Calculations on Ti2NbSb (space group Ama2) with TM (remark: doubtful: it includes the strain energy of another functional's geometry) yield a formation energy of -0.46 eV per atom.
Calculations on In2AlGaS4 (space group C2) with DFT (r2SCAN) yield a formation energy of -0.83 eV per atom.
Calculations on Sn4S3Se (space group Pmmm) with PET-OMat-S (machine-learned potential) yield a formation energy of -0.42 eV per atom.
With OFR2, we obtain for Mg6ZnGa (space group I4/mmm) a formation energy of -0.03 eV per atom.
With r²SCAN+D4, we obtain for KLiCdO2 (space group P3m1) (remark: doubtful: it includes the strain energy of another functional's geometry) a formation energy of -1.51 eV per atom.
Calculations on CaLaPtCu (space group Amm2) with hybrid DFT (HSE06) yield a formation energy of -0.69 eV per atom.
With DFT (r2SCAN), we obtain for Ga3Al5As4Sb4 (space group R3m) a formation energy of -0.36 eV per atom.
Calculations on HfAu2 (space group I4/mmm) with DFT-PBEsol yield a formation energy of -0.61 eV per atom.
Calculations on LiCuHgSnS4 (space group I-4) with r²SCAN+SOC yield a formation energy of -0.65 eV per atom.
Calculations on Pt3Au2 (space group P-3m1) with DFT (r2SCAN) yield a formation energy of 0.05 eV per atom.
Calculations on CdZn4Se4Te (space group Imm2) with DFT (r2SCAN) yield a formation energy of -0.75 eV per atom.
Calculations on AuCuSb2 (space group Amm2) with MS-PBEl (remark: doubtful: it includes the strain energy of another functional's geometry) yield a formation energy of -0.04 eV per atom.
With rev-vdW-DF2, we obtain for BSeF (space group R3m) a formation energy of -1.29 eV per atom.
Calculations on Na4Br2IClF4 (space group Amm2) with PBEsol+D3 (remark: doubtful: it includes the strain energy of another functional's geometry) yield a formation energy of -1.87 eV per atom.
With DFT-PBEsol, we obtain for HfZrTa2V4Ge4 (space group I4mm) a formation energy of -0.57 eV per atom.
With DFT (r2SCAN), we obtain for BiSc2AlN4 (space group Pmmm) a formation energy of -1.01 eV per atom.